the Mo impurity in a Σ3 [1-10](112) symmetric tilt boundary of FCC Ir (areal solute density 1.38 atoms/nm²) was studied in RPBE (remark: the same calculation in r2SCAN missed its lab check; the solute's site lies off the boundary plane), where its strongest-binding-site segregation energy, relative to the most stable site in bulk Ir (negative if bound) equals 0.08 eV.

interface diffusion of Cl along the Ir(111)‖3C-SiC(111) coincidence interface (Si-terminated 3C-SiC) (near-coincidence 4:3 cell, rotated through 30°, SiC layer under 1.9% and 1.9% in-plane strain) was studied in r²SCAN (remark: this method missed its lab check; an idealized interface), where its E_segr vs the solute in its ground-state site in bulk Ir (<0 = bound) equals -2.38 eV.